Calculations on the mean spectrum of 8 random O atoms in amorphous In-Ga-Zn oxide (In:Ga:Zn = 3:2:1) (defect-free, quenched sample 6, 1 eV broadening, energy scale calibrated to ZnO's measured peak) with r2SCAN with a full core hole (remark: not checked against measurements; a learned potential made the glass) yield an O K-edge XANES peak cross-section (only peak) of 0.87 Mb.
With HISS, we obtain for the V_Si(H)_4 defect near the interface of a SiO$_2$ overlayer on Si(001), model 2 (located in Si, interface 1 at a distance of 2.7 Å) (remark: one site in one model; shallow levels aren't counted) a charge state stable for all Fermi levels in the Si band gap of 0.00 e.
With HSE06 on r2SCAN+rVV10 geometries, we obtain for ZrO$_2$:In (Pca2₁, 6.25% cation-site substitution, 1.56% of O sites vacant for charge balance) (Zr$_{30}$In$_2$O$_{63}$ SQS supercell, one configuration, matched to the polar phase's (001) plane at +2% biaxial strain, own lowest-energy orientation) (remark: not checked against measurements) a relative energy (polar Pca2_1 film = 0) of -13.8 meV per formula unit.
Calculations on the band of the torsion of OH bonded to Ga (mixed with the Ga-O stretch of OH bonded to two Ga; the lower in wavenumber of 2 such; 2 modes per cell) on hydroxylated β-Ga2O3(010), with 5.8 terminal OH and 5.8 bridging OH per nm² (1.4 nm² cell) with rev-vdW-DF2 (remark: such values missed their lab check in r2SCAN+rVV10; less sure, as it couples to atoms that were held) yield an intensity-weighted mean harmonic frequency of 423 cm^-1.
Calculations on the reaction in water of the HF$_2$⁻ anion with the silicon nitride model compound Si(NH$_2$)$_3$-NH$_2$ to break the Si–N bond (6 added explicit waters, c(etchant) = 1 mol/L, along the associative path) with LC-ωPBE-D3(BJ)/SMD//B3LYP-D4 (remark: this method missed its lab check) yield a reactant-complex free energy at 25 °C, referenced to the free reactants of -7.3 kJ/mol, a relative Gibbs energy of TS1 (Si-F formation, 25 °C, separated reactants taken as zero) of 15.7 kJ/mol, a ΔG(INT) vs. separated reactants (adduct, 25 °C) of -36.6 kJ/mol, a ΔG(isolated reactants → transition state 2) for cleavage of the Si–N bond at 25 °C of -7.9 kJ/mol and a Gibbs free energy change from the separated reactants to the product complex at 25 °C of -54.4 kJ/mol.
With optB86b-vdW on r2SCAN geometries, we obtain for bismuth diffusing by the vacancy mechanism in AlRh in Pm$\bar{3}$m, No. 221 (on the Al sublattice, in a pair with one Al vacancy) (remark: not checked against measurements; an upper bound; activation energies built on it missed their lab check) a migration barrier in all three dimensions of 2.05 eV and a highest saddle-point energy for solute jumps, relative to the most stable solute–vacancy pair of 1.55 eV.
With rev-vdW-DF2//r2SCAN+rVV10, we obtain for the etch step (*Si)(*SiH)2Si(OH) + H2O(g) + NH3(g) → (*SiH)2Si(OH)2 + *SiH + NH3(g) (H2O breaking the Si-Si back bond, with NH3 as the proton's relay) on (110)-oriented silicon in which every top surface atom carries one H atom (A$_{cell}$ = 1.25 nm²) (remark: not checked against measurements) an energy of co-adsorption of both molecules prior to reaction (exothermic negative) of -0.89 eV, a reaction energy ΔE$_r$ (free reactants → free products) of -0.44 eV, a ΔE (separated reactants → adsorbed products) of -0.62 eV and a desorption energy E$_{des}$ of the volatile product of 0.17 eV.
Calculations on N$_{\mathrm{S}}$ in molybdenite (MoS$_2$) in P6$_3$/mmc, No. 194 (total spin moment of 1 μB in the 0 charge state and 0 μB in the -1 charge state) with HISS (remark: this method missed its lab check) yield an acceptor ionization energy (0/−) of 0.26 eV and a transition level ε(0/−) measured down from the CBM of 1.06 eV.
Calculations on interstitial O near the amorphous Al$_2$O$_3$/β-Ga$_2$O$_3$($\bar{2}$01) interface (4.2 Å into the β-Ga2O3 from interface 1, bonded to 2 O at charge +2, bonded to 3 Ga at charge -2) with HSE (remark: one site in one model) yield a net spin magnetic moment in charge state -2 of 0.00 Bohr magnetons, a nearest-neighbor distance of the O atom, to Ga, charge state -2 of 1.925 angstrom and an atomic charge of O in the intrinsic atomic orbital basis, charge state -2 of -0.81 e.
With PBE0-D3(BJ)//ωB97X-D3(BJ), we obtain for the gas-phase dissociative ionization e⁻ + SiI(NMe2) → SiI + NMe2⁺ (rearranged) + 2 e⁻ (remark: not checked against measurements) an E$_{th}$ (thermochemical, 0 K) of 9.66 eV.
With PW6B95-D3(BJ)//ωB97X-D3(BJ), we obtain for the gas-phase adduct of MoO(OH)Cl$_3$ with H$_2$O preceding protonolysis to MoO(OH)$_2$Cl$_2$ and HCl (singlet state) (remark: not checked against measurements) a H$_{rel}$ (298 K, separated reactants as zero) of -59.7 kJ/mol.
With r²SCAN, we obtain for interstitial nickel diffusion in wurtzite BeO in P6$_3$mc, No. 186 (path: the lowest for long-range travel within one plane, charge 0) (remark: not checked against measurements) a migration barrier of 0.46 eV.
With r2SCAN+rVV10 on r2SCAN geometries, we obtain for an Ru atom inserted into amorphous MgAl$_2$O$_4$ (average of the lowest-energy sites of the cells) (remark: not checked against measurements; a learned potential made the glass) a transition level ε(4+/3+) measured from the VBM of 0.22 eV, a transition level ε(3+/2+) measured from the VBM of 1.20 eV, a transition level ε(2+/+) measured from the VBM of 2.05 eV, a transition level ε(+/0) measured from the VBM of 2.43 eV and an acceptor ionization energy (0/−) of 3.62 eV.
Calculations on the band of the Ir-C stretch of CH2 bonded to C and Ir (one mode per cell) at the reacting site after the step ZnEt2 → ZnEt* + Et* on bare Ir(111) surface (1.0 nm² per periodic cell) with r2SCAN+rVV10 (remark: not checked against measurements; noisy force constants; the product may have lower forms) yield an IR intensity per cell with the field normal to the surface of 0.2 km/mol.
Calculations on the reaction cyclo[CH(SiH)CHCHCHCH]* → (Cp)* + SiH* on Si-terminated Mo5Si3(110) with harmonic transition-state theory on rev-vdW-DF2 (remark: this method missed its lab check on barriers) yield a log10 of the rate constant of the forward reaction in s⁻¹ at 200 °C of 3.7, a log10 of the rate constant of the forward reaction in s⁻¹ at 300 °C of 5.3, a log10 of the rate constant of the forward reaction in s⁻¹ at 400 °C of 6.5 and a log10 of the reverse rate coefficient in s⁻¹ per surface site at 300 °C, for unit coverages of the reacting species of 6.9.
Calculations on an In atom (bonded to 6 O at 2.14 to 2.40 Å) in amorphous InZnO_x (In/Zn = 2/1) (quenched structure 7, no defects) with r²SCAN (remark: such values missed their lab check, which had only other elements; a learned potential made the glass) yield a C_Q(¹¹⁵In) of 170 MHz and an asymmetry parameter η of the electric field gradient tensor of 0.30.
Calculations on Cl on O's site next to Mg on Al's site in α-Al2O3 in R-3c (in its lowest form at each charge) with HSE (remark: not checked against measurements) yield a formation energy relative to the unstrained crystal at -1.5% hydrostatic volume strain, defect charge 0 of 369 meV, a formation energy relative to the unstrained crystal at +1.5% hydrostatic volume strain, defect charge 0 of -363 meV, a strain-induced shift in formation energy under -2% in-plane biaxial strain on (001), charge state q = 0 of 789 meV, a strain-induced shift in formation energy under +2% in-plane biaxial strain on (001), charge state q = 0 of -778 meV, a ΔE$_{form}$ (-1% strain, uniaxial stress ∥ [100], q = 0, most stable orientation) of 121 meV and a ΔE$_{form}$ (+1% strain, uniaxial stress ∥ [100], q = 0, most stable orientation) of -149 meV.
With LAK on r2SCAN geometries, we obtain for an H atom (neighbours In at 1.80 Å (which has 4 O), In at 2.04 Å (3 O); nearest O at 2.82 and 2.86 Å) at an O vacancy holding one H (charge 0; as H on metal; the missing O was bonded to 4 In; nearest metals In at 2.2 Å, In at 2.3 Å, In at 2.6 Å, In at 2.7 Å and Ga at 3.6 Å) in a-InGaZnO$_4$ at a low density of 5.53 g/cm³ (remark: not checked against measurements; a learned potential made the glass; this form is never the stable one in HSE06) a ¹H a$_{iso}$ of 20.9 MHz, an A$_{min}$(¹H) (hyperfine principal value of smallest magnitude) of 16.6 MHz, a principal value of A(¹H) with the second-largest magnitude of 17.9 MHz and a ¹H A-tensor principal value (largest by absolute value) of 28.1 MHz.
With GGA-PBEsol, we obtain for Te diffusion along the Σ5 (310)[001] symmetric tilt grain boundary in fcc Rh (remark: the same calculation in r2SCAN missed its lab check) an energy of substitutional Te relative to the lowest-energy Te configuration there of 0.00 eV, a relative stability of the Te_Rh–V_Rh pair (energy above the most stable Te state there) of 0.79 eV and an E(Te interstitial or interstitialcy) − E(most stable Te state there) of 1.19 eV.
Calculations on Tc on Si's site in α-quartz SiO2 in P3221 (net spin 4 μB at charge -1 and 3 μB at charge -2) with DD-r2SCAN (remark: such values missed their lab check) yield a vertical photoluminescence energy for electron capture at charge -1 of 0.43 eV, a vertical photoionisation energy for electron release from charge state -2 of 2.65 eV, a vertical emission energy for radiative capture of a hole by the defect in charge state -2 of 7.93 eV and a vertical valence-band-to-defect transition energy, initial charge -1 of 10.15 eV.
Calculations on the recoil ejection of HfCl3 from the surface of surface of amorphous HfO$_2$, initially bare, with 5.0 HCl per nm² added (outward-normal kick to the whole HfCl$_3$ group incl. shared ligands, 3 Hf-O and 2 Cl-Hf bonds to the surface, Hf 2.27 Å below the highest atom, 1.19 nm² cell, 0 K, one trajectory, 11.77 eV recoil, departing fragment = kicked atoms plus ligands that stayed on them, minus any that broke away) with r2SCAN molecular dynamics (remark: may be off, as the trajectory didn't conserve energy well; a learned potential made the glass) yield a rise of the departing fragment at a time of 231.97 fs of 3.51 angstrom, a rise of the departing fragment at a time of 280.81 fs of 4.01 angstrom and a rise of the departing fragment at a time of 336.7 fs of 4.50 angstrom.
With HSE, we obtain for Ni$_{\mathrm{Zr}}$ in baddeleyite (ZrO$_2$) (charge +1, spin 1/2, about C1 symmetry, nucleus: Zr with 7 O at 2.04 to 2.26 Å, 4.23 Å from the atom with the most spin) (remark: hardly checked against measurements for such a metal; a lower, rearranged state exists; the isotropic part is numerically unsure by about 3 MHz; the isotropic part lacks core polarization) an isotropic hyperfine parameter a for zirconium-91 of -0.80 MHz.
Calculations on Y on Zr's site next to Y on Zr's site in HfZrO4 in Pc (polar orthorhombic phase, Hf and Zr in alternate (001) planes, charge 0) with r²SCAN (remark: such values missed their lab check) yield an initial-state O 1s BE shift vs. pristine bulk (one atom at 3.1 Å from the defect center, lower-valued of 2 distinct environments there) of -0.46 eV, an initial-state O 1s core-level shift (CLS, binding-energy scale) from pristine bulk for one atom in the shell 3.1 Å from the defect center, higher in value of the shell's 2 site classes of -0.09 eV, an O 1s E$_B$(defective) − E$_B$(pristine) in the initial-state picture for an atom 3.3 Å from the defect centre of -0.39 eV, an O 1s E$_B$(defective) − E$_B$(pristine) in the initial-state picture for an atom 3.7 Å from the defect centre of 0.10 eV, an O 1s E$_B$(defective) − E$_B$(pristine) in the initial-state picture for an atom 3.9 Å from the defect centre of -0.31 eV and an initial-state chemical shift of the oxygen 1s binding energy, referenced to the perfect host, for the atom with the 3rd highest value among 3 distinct kinds located 4.0 Å from the centre of the defect of -0.31 eV.
Calculations on SiH$_2$I$_2$(a) → SiHI$_2$(a) + H(a) on Si-terminated Mo$_3$Si(110) predosed to a coverage of 17.0 O atoms/nm² (slab cell with a surface area of 1.35 nm²) with RPBE//rev-vdW-DF2 (remark: the layer has a lower arrangement that the search missed; the barrier may be too high, as the path starts above the reactants' lowest state; the saddle has no imaginary mode on a rigid slab; the surface itself rearranges; counts from the reactant's rearranged layer; the top may be too high, as its layer is in a higher form than the reactant's; the search may have missed a lower arrangement of the layer; may include a further rebuilding of the surface; the saddle is mainly another motion than the bond's breaking; it binds differently on the clean surface) yield a transition-state energy relative to that on the clean surface, both referenced to the gas phase of 1.95 eV.